First-principles data

Mg5STeSe3 [Cm, monoclinic] / HSE / volume 26.8 A^3/atom